DFT results

Formula & System & Method & Remark & Defect segregation energy, E_seg, from the CoSi2 bulk to the boundary (negative for attraction) [eV] \\
\hline
diffusion of the interstitial H along the Σ11 (113)[1-10] symmetric tilt grain boundary in fluorite CoSi2 & - & DFT-PBEsol & not checked against measurements & -0.45 \\
diffusion of the Si vacancy along the coincidence interface of Si-terminated CoSi2(111) with two sheets of graphene & matched at 3:7 surface cells, rotated by 10.9°, graphene strained by 0.1% and 0.1% & RPBE+D4 & the same calculation in r2SCAN missed its lab check; an idealized interface; its electronic state is unsure; its dispersion energy is unsure & -0.98 \\